a-InGaZnO (In:Ga:Zn = 3:2:1), In atom (bonded to 6 O; 3.26 Å from the defect) at an O vacancy with two H 2.1 and 4.1 Å away (charge +2; as one H on metal and a hydroxyl; the missing O was bonded to 1 In and 2 Ga; the metals nearest to the vacant site are Ga at 2.4 Å, In at 2.5 Å, Ga at 2.6 Å, In at 3.2 Å and In at 3.3 Å); DFT-r2SCAN (remark: not checked against measurements; a learned potential made the glass; without the cell's charged background, about 0.2 eV higher per unit of positive charge; with the core hole its sign may differ); initial-state In 1s core-level shift (CLS) from the mean In binding energy in the defect-free film: -0.07 eV; In 1s binding energy shift in the initial-state approximation, relative to the same atom without the defect: 0.04 eV
amorphous In-Ga oxide (In:Ga = 1:2), In atom (bonded to 5 O; 3.07 Å from the defect) at interstitial H (charge -1; as a hydroxyl; nearest metals In at 2.5 Å, In at 2.5 Å, In at 2.5 Å, Ga at 2.9 Å and Ga at 3.1 Å); DFT-r2SCAN (remark: not checked against measurements; a learned potential made the glass; metals trap two of the electrons, and in HSE06 such forms are almost never as stable as charge +1; includes a lasting rearrangement of the glass; without the cell's charged background, about 0.2 eV higher per unit of positive charge; with the core hole its sign may differ); initial-state In 1s core-level shift (CLS) from the mean In binding energy in the defect-free film: 0.37 eV; In 1s binding energy shift in the initial-state approximation, relative to the same atom without the defect: 0.30 eV
a-InGaZnO (In:Ga:Zn = 4:1:1), In atom (bonded to 5 O; 2.63 Å from the defect) at an O vacancy (charge +2; the missing O was bonded to 2 In and 1 Ga; nearest metals In at 2.5 Å, Ga at 2.6 Å, In at 2.6 Å, In at 3.2 Å and In at 3.5 Å); DFT-r2SCAN (remark: not checked against measurements; a learned potential made the glass; without the cell's charged background, about 0.2 eV higher per unit of positive charge; with the core hole its sign may differ); initial-state In 1s core-level shift (CLS) from the mean In binding energy in the defect-free film: 0.26 eV; In 1s binding energy shift in the initial-state approximation, relative to the same atom without the defect: 0.22 eV
amorphous In-Ga-Zn oxide (In:Ga:Zn = 3:1:2), In atom (bonded to 5 O; 3.86 Å from the defect) at an O vacancy holding two H (charge 0; as two H on metals; the missing O was bonded to 4 In; nearest metals In at 2.1 Å, In at 2.2 Å, In at 2.5 Å, In at 2.5 Å and Ga at 3.6 Å); DFT-r2SCAN (remark: not checked against measurements; a learned potential made the glass; with the core hole its sign may differ); initial-state In 1s core-level shift (CLS) from the mean In binding energy in the defect-free film: 0.17 eV; In 1s binding energy shift in the initial-state approximation, relative to the same atom without the defect: 0.18 eV
indium zinc oxide (amorphous, 5 In per 1 Zn), In atom (neighbours O at 2.07, 2.14, 2.17, 2.22 and 2.34 Å; H at 1.82 Å; nearest metal In at 3.17 Å; 1.82 Å from the defect) at interstitial H (charge -1; as H on metal; nearest metals In at 1.8 Å, In at 1.9 Å, Zn at 2.2 Å, Zn at 3.5 Å and In at 3.5 Å); DFT-r2SCAN (remark: not checked against measurements; a learned potential made the glass; usually not the lowest form at this charge; without the cell's charged background, about 0.2 eV higher per unit of positive charge; with the core hole its sign may differ); initial-state In 1s core-level shift (CLS) from the mean In binding energy in the defect-free film: -0.27 eV; In 1s binding energy shift in the initial-state approximation, relative to the same atom without the defect: 0.40 eV
indium gallium oxide (amorphous, 2 In per 1 Ga), In atom (neighbours O at 2.04, 2.05, 2.10, 2.16 and 2.35 Å; nearest metal In at 3.07 Å; 2.32 Å from the defect) at interstitial H (charge +1; as a hydroxyl; nearest metals In at 2.3 Å, Ga at 2.4 Å, Ga at 2.7 Å, In at 3.0 Å and In at 3.2 Å); DFT-r2SCAN (remark: not checked against measurements; a learned potential made the glass; without the cell's charged background, about 0.2 eV higher per unit of positive charge; with the core hole its sign may differ); initial-state In 1s core-level shift (CLS) from the mean In binding energy in the defect-free film: -0.03 eV; In 1s binding energy shift in the initial-state approximation, relative to the same atom without the defect: 0.24 eV
a-InGaZnO (In:Ga:Zn = 10:1:1), In atom (bonded to 5 O; 3.27 Å from the defect) at interstitial H (charge +1; as a hydroxyl; nearest metals In at 2.7 Å, In at 2.7 Å, In at 2.9 Å, Zn at 3.1 Å and In at 3.1 Å); DFT-r2SCAN (remark: not checked against measurements; a learned potential made the glass; without the cell's charged background, about 0.2 eV higher per unit of positive charge; with the core hole its sign may differ); initial-state In 1s core-level shift (CLS) from the mean In binding energy in the defect-free film: 0.51 eV; In 1s binding energy shift in the initial-state approximation, relative to the same atom without the defect: -0.05 eV
reduced-density amorphous InGaZnO<sub>4</sub> (ρ = 5.53 g cm⁻³), In atom (bonded to 6 O; 3.98 Å from the defect) at interstitial H (charge +1; as a hydroxyl; nearest metals Ga at 2.3 Å, Zn at 2.3 Å, Zn at 2.7 Å, Ga at 2.8 Å and In at 3.0 Å); DFT-r2SCAN (remark: not checked against measurements; a learned potential made the glass; without the cell's charged background, about 0.2 eV higher per unit of positive charge; with the core hole its sign may differ); initial-state In 1s core-level shift (CLS) from the mean In binding energy in the defect-free film: -0.11 eV; In 1s binding energy shift in the initial-state approximation, relative to the same atom without the defect: 0.09 eV
indium zinc oxide (amorphous, 1 In per 2 Zn), In atom (bonded to 6 O; 3.56 Å from the defect) at an O vacancy holding one H (charge -1; as H on metal; the missing O was bonded to 4 Zn; nearest metals Zn at 1.8 Å, Zn at 1.8 Å, Zn at 2.0 Å, Zn at 2.1 Å and Zn at 2.9 Å); DFT-r2SCAN (remark: not checked against measurements; a learned potential made the glass; it may ionize in a larger cell; metals trap two of the electrons, and in HSE06 such forms are almost never as stable as charge +1; without the cell's charged background, about 0.2 eV higher per unit of positive charge; with the core hole its sign may differ); initial-state In 1s core-level shift (CLS) from the mean In binding energy in the defect-free film: 0.10 eV; In 1s binding energy shift in the initial-state approximation, relative to the same atom without the defect: 0.04 eV
a-InGaZnO (In:Ga:Zn = 3:1:1), In atom (bonded to 6 O; 3.86 Å from the defect) at an O vacancy holding one H (charge +1; as H on metal; the missing O was bonded to 1 In and 2 Ga; nearest metals Ga at 1.9 Å, Ga at 2.2 Å, In at 2.8 Å, In at 3.4 Å and In at 3.5 Å); DFT-r2SCAN (remark: not checked against measurements; a learned potential made the glass; without the cell's charged background, about 0.2 eV higher per unit of positive charge; with the core hole its sign may differ); initial-state In 1s core-level shift (CLS) from the mean In binding energy in the defect-free film: -0.08 eV; In 1s binding energy shift in the initial-state approximation, relative to the same atom without the defect: 0.12 eV
indium zinc oxide (amorphous, 1 In per 1 Zn), In atom (bonded to 6 O; 3.60 Å from the defect) at an O vacancy (charge 0; the missing O was bonded to 2 In and 2 Zn; nearest metals In at 1.7 Å, In at 2.0 Å, Zn at 2.1 Å, Zn at 2.5 Å and In at 3.6 Å); DFT-r2SCAN (remark: not checked against measurements; a learned potential made the glass; with the core hole its sign may differ); initial-state In 1s core-level shift (CLS) from the mean In binding energy in the defect-free film: -0.08 eV; In 1s binding energy shift in the initial-state approximation, relative to the same atom without the defect: -0.06 eV
indium gallium oxide (amorphous, 1 In per 5 Ga), In atom (bonded to 5 O; to 6 O without the defect; 3.14 Å from the defect) at an O vacancy holding two H (charge 0; as two H on metals; the missing O was bonded to 3 Ga; nearest metals Ga at 1.9 Å, Ga at 1.9 Å, Ga at 2.1 Å, Ga at 3.1 Å and Ga at 3.6 Å); DFT-r2SCAN (remark: not checked against measurements; a learned potential made the glass; with the core hole its sign may differ); initial-state In 1s core-level shift (CLS) from the mean In binding energy in the defect-free film: -0.15 eV; In 1s binding energy shift in the initial-state approximation, relative to the same atom without the defect: -0.05 eV
In<sub>2</sub>O<sub>3</sub> with an amorphous structure, In atom (bonded to 5 O; 3.66 Å from the defect) at interstitial H (charge +1; as a hydroxyl; nearest metals In at 2.6 Å, In at 2.6 Å, In at 2.6 Å, In at 2.7 Å and In at 2.8 Å); DFT-r2SCAN (remark: not checked against measurements; a learned potential made the glass; without the cell's charged background, about 0.2 eV higher per unit of positive charge; with the core hole its sign may differ); initial-state In 1s core-level shift (CLS) from the mean In binding energy in the defect-free film: -0.11 eV; In 1s binding energy shift in the initial-state approximation, relative to the same atom without the defect: 0.17 eV
amorphous In-Ga-Zn oxide (In:Ga:Zn = 2:1:1), In atom (bonded to 7 O; 3.93 Å from the defect) at an O vacancy holding one H (charge +1; as H on metal; the missing O was bonded to 3 In and 1 Zn; nearest metals In at 2.0 Å, Zn at 2.0 Å, In at 2.3 Å, In at 2.4 Å and Ga at 3.2 Å); DFT-r2SCAN (remark: not checked against measurements; a learned potential made the glass; without the cell's charged background, about 0.2 eV higher per unit of positive charge; with the core hole its sign may differ); initial-state In 1s core-level shift (CLS) from the mean In binding energy in the defect-free film: 0.31 eV; In 1s binding energy shift in the initial-state approximation, relative to the same atom without the defect: 0.17 eV
a-InGaZnO (In:Ga:Zn = 1:1:2), In atom (bonded to 5 O; to 6 O without the defect; 3.88 Å from the defect) at an O vacancy with one H 4.8 Å away (charge -1; as H on metal; the missing O was bonded to 1 In and 2 Zn; the metals nearest to the vacant site are In at 1.4 Å, Zn at 2.0 Å, Zn at 2.5 Å, Zn at 3.1 Å and Zn at 3.3 Å); DFT-r2SCAN (remark: not checked against measurements; a learned potential made the glass; metals trap two of the electrons, and in HSE06 such forms are almost never as stable as charge +1; without the cell's charged background, about 0.2 eV higher per unit of positive charge; with the core hole its sign may differ); initial-state In 1s core-level shift (CLS) from the mean In binding energy in the defect-free film: 0.28 eV; In 1s binding energy shift in the initial-state approximation, relative to the same atom without the defect: -0.20 eV
indium zinc oxide (amorphous, 1 In per 3 Zn), In atom (bonded to 5 O; 3.64 Å from the defect) at an O vacancy holding two H (charge 0; as two H on metals; the missing O was bonded to 4 Zn; nearest metals Zn at 1.7 Å, Zn at 2.0 Å, Zn at 2.5 Å, Zn at 3.1 Å and Zn at 3.4 Å); DFT-r2SCAN (remark: not checked against measurements; a learned potential made the glass; includes a lasting rearrangement of the glass; with the core hole its sign may differ); initial-state In 1s core-level shift (CLS) from the mean In binding energy in the defect-free film: -0.01 eV; In 1s binding energy shift in the initial-state approximation, relative to the same atom without the defect: -0.01 eV
indium zinc oxide (amorphous, 2 In per 1 Zn), In atom (bonded to 6 O; 3.76 Å from the defect) at an O vacancy holding one H (charge +1; as H on metal; the missing O was bonded to 3 In; nearest metals In at 2.1 Å, In at 2.2 Å, In at 2.5 Å, Zn at 3.1 Å and Zn at 3.1 Å); DFT-r2SCAN (remark: not checked against measurements; a learned potential made the glass; without the cell's charged background, about 0.2 eV higher per unit of positive charge; with the core hole its sign may differ); initial-state In 1s core-level shift (CLS) from the mean In binding energy in the defect-free film: 0.36 eV; In 1s binding energy shift in the initial-state approximation, relative to the same atom without the defect: 0.02 eV
indium gallium oxide (amorphous, 1 In per 1 Ga), In atom (bonded to 6 O; 3.88 Å from the defect) at an O vacancy holding two H (charge 0; as two H on metals; the missing O was bonded to 2 In and 1 Ga; nearest metals Ga at 1.7 Å, In at 2.2 Å, In at 2.2 Å, In at 3.6 Å and Ga at 3.7 Å); DFT-r2SCAN (remark: not checked against measurements; a learned potential made the glass; with the core hole its sign may differ); initial-state In 1s core-level shift (CLS) from the mean In binding energy in the defect-free film: 0.09 eV; In 1s binding energy shift in the initial-state approximation, relative to the same atom without the defect: -0.04 eV
a-InGaZnO (In:Ga:Zn = 5:1:3), In atom (bonded to 6 O; 3.27 Å from the defect) at interstitial H (charge -1; as H on metal; nearest metals Zn at 1.7 Å, In at 1.9 Å, In at 2.7 Å, In at 3.3 Å and Ga at 3.3 Å); DFT-r2SCAN (remark: not checked against measurements; a learned potential made the glass; usually not the lowest form at this charge; without the cell's charged background, about 0.2 eV higher per unit of positive charge; with the core hole its sign may differ); initial-state In 1s core-level shift (CLS) from the mean In binding energy in the defect-free film: -0.51 eV; In 1s binding energy shift in the initial-state approximation, relative to the same atom without the defect: -0.06 eV
a-InGaZnO (In:Ga:Zn = 2:1:3), In atom (bonded to 5 O and 1 H; to 6 O without the defect; 2.04 Å from the defect) at an O vacancy holding one H (charge +1; as H on metal; the missing O was bonded to 4 In; nearest metals In at 2.1 Å, In at 2.2 Å, In at 2.4 Å, In at 2.7 Å and Zn at 3.0 Å); DFT-r2SCAN (remark: not checked against measurements; a learned potential made the glass; without the cell's charged background, about 0.2 eV higher per unit of positive charge; with the core hole its sign may differ); initial-state In 1s core-level shift (CLS) from the mean In binding energy in the defect-free film: 0.06 eV; In 1s binding energy shift in the initial-state approximation, relative to the same atom without the defect: 0.35 eV
a-InGaZnO (In:Ga:Zn = 2:2:1), In atom (bonded to 6 O; to 5 O without the defect; 3.56 Å from the defect) at interstitial H (charge -1; as a hydroxyl; nearest metals In at 2.6 Å, Ga at 2.7 Å, In at 2.8 Å, Ga at 2.8 Å and In at 2.8 Å); DFT-r2SCAN (remark: not checked against measurements; a learned potential made the glass; metals trap two of the electrons, and in HSE06 such forms are almost never as stable as charge +1; includes a lasting rearrangement of the glass; without the cell's charged background, about 0.2 eV higher per unit of positive charge; with the core hole its sign may differ); initial-state In 1s core-level shift (CLS) from the mean In binding energy in the defect-free film: -0.19 eV; In 1s binding energy shift in the initial-state approximation, relative to the same atom without the defect: -0.14 eV
a-InGaZnO (In:Ga:Zn = 1:3:2), In atom (with a share of the trapped electrons; neighbours O at 2.13, 2.17 and 2.17 Å; nearest metal In at 2.90 Å; 3.88 Å from the defect) at interstitial H (charge -1; as a hydroxyl; nearest metals Zn at 2.6 Å, Zn at 2.7 Å, Ga at 2.7 Å, In at 2.8 Å and Ga at 2.9 Å); DFT-r2SCAN (remark: not checked against measurements; a learned potential made the glass; metals trap two of the electrons, and in HSE06 such forms are almost never as stable as charge +1; without the cell's charged background, about 0.2 eV higher per unit of positive charge; with the core hole its sign may differ); initial-state In 1s core-level shift (CLS) from the mean In binding energy in the defect-free film: 0.39 eV; In 1s binding energy shift in the initial-state approximation, relative to the same atom without the defect: 0.35 eV
amorphous In-Ga-Zn oxide (In:Ga:Zn = 5:1:6), In atom (bonded to 6 O; 3.83 Å from the defect) at interstitial H (charge -1; as H on metal; nearest metals Zn at 1.7 Å, In at 1.9 Å, Zn at 2.2 Å, Zn at 3.3 Å and In at 3.5 Å); DFT-r2SCAN (remark: not checked against measurements; a learned potential made the glass; usually not the lowest form at this charge; without the cell's charged background, about 0.2 eV higher per unit of positive charge; with the core hole its sign may differ); initial-state In 1s core-level shift (CLS) from the mean In binding energy in the defect-free film: -0.08 eV; In 1s binding energy shift in the initial-state approximation, relative to the same atom without the defect: -0.10 eV
amorphous In-Ga-Zn oxide (In:Ga:Zn = 1:1:4), In atom (bonded to 5 O; 3.97 Å from the defect) at an O vacancy holding one H (charge -1; as H on metal; the missing O was bonded to 1 In, 1 Ga and 2 Zn; nearest metals Ga at 1.9 Å, Zn at 2.1 Å, In at 2.4 Å, Zn at 2.6 Å and In at 3.3 Å); DFT-r2SCAN (remark: not checked against measurements; a learned potential made the glass; it may ionize in a larger cell; metals trap two of the electrons, and in HSE06 such forms are almost never as stable as charge +1; without the cell's charged background, about 0.2 eV higher per unit of positive charge; with the core hole its sign may differ); initial-state In 1s core-level shift (CLS) from the mean In binding energy in the defect-free film: 0.06 eV; In 1s binding energy shift in the initial-state approximation, relative to the same atom without the defect: 0.02 eV